Computed values

crystal & symmetry & functional & remark & result \\
\hline
TiSe2Br2 & C2/m & BEEF-vdW & - & directionally averaged hole effective mass (harmonic mean) 2.858 m0 \\
AlCaNaH$_{6}$ & F$\bar{4}$3m & rSCAN & - & directionally averaged hole effective mass (harmonic mean) 0.560 m0 \\
CsRbLi2Te2 & P4mm & DFT (r2SCAN) & - & directionally averaged hole effective mass (harmonic mean) 0.802 m0 \\
Br$_3$NaSn & Cmc2$_1$ & rVV10 & - & directionally averaged hole effective mass (harmonic mean) 1.117 m0 \\
Ca$_{2}$SbBr & R$\bar{3}$m & DFT (r2SCAN) & - & directionally averaged hole effective mass (harmonic mean) 0.520 m0 \\
Bi$_{2}$BaS$_{3}$O$_{3}$ & Cm & DFT (r2SCAN) & doubtful & directionally averaged hole effective mass (harmonic mean) 1.947 m0 \\
AlInBSb$_{3}$ & Pmn2$_{1}$ & DFT (r2SCAN) & - & directionally averaged hole effective mass (harmonic mean) 0.082 m0; Voigt–Reuss–Hill shear modulus 35.88 GPa; Hill-averaged Young's modulus 89.41 GPa; Hill-averaged Poisson ratio 0.246; Vickers hardness predicted by an empirical model 5.418 GPa \\
HgSn$_{2}$Pb$_{2}$Te$_{5}$ & Cm & BEEF-vdW & - & directionally averaged hole effective mass (harmonic mean) 0.206 m0 \\
Al$_{2}$BaSiSe$_{6}$ & P1 & SOGGA11 & - & directionally averaged hole effective mass (harmonic mean) 1.091 m0 \\
SnBaTe$_{2}$ & R$\bar{3}$m & DFT (r2SCAN) & doubtful & directionally averaged hole effective mass (harmonic mean) 0.360 m0 \\
In$_{2}$Te$_{5}$ (diindium pentatelluride) & I4/m & DFT (r2SCAN) & - & directionally averaged hole effective mass (harmonic mean) 0.520 m0; Voigt–Reuss–Hill shear modulus 14.11 GPa; Hill-averaged Young's modulus 33.08 GPa; stiffness matrix element C11 35.94 GPa; stiffness matrix element C12 -0.31 GPa \\
In$_{2}$CdSiAsP$_{3}$ & Cm & DFT (r2SCAN) & - & directionally averaged hole effective mass (harmonic mean) 0.265 m0; maximum zone-centre vibrational frequency of the computational cell 453.2 cm-1; mixing enthalpy with respect to I$\bar{4}$2m CdIn$_{2}$SiAs$_{4}$ and I$\bar{4}$2m CdIn$_{2}$SiP$_{4}$ 3.057 meV/atom \\
InScLuF$_{7}$ & Amm2 & SG4 & - & directionally averaged hole effective mass (harmonic mean) 3.404 m0 \\
Zn$_{5}$S$_{4}$Te & R3m & r²SCAN+SOC & - & directionally averaged hole effective mass (harmonic mean) 0.282 m0 \\
MnCdSe$_{2}$ & Pmm2 & AK13 & not the ground state & directionally averaged hole effective mass (harmonic mean) 0.427 m0; largest single-site spin moment (m$_{max}$) 4.549 Bohr magnetons \\
Ga$_{4}$AsP$_{2}$Sb & I$\bar{4}$ & SCAN & - & directionally averaged hole effective mass (harmonic mean) 0.179 m0 \\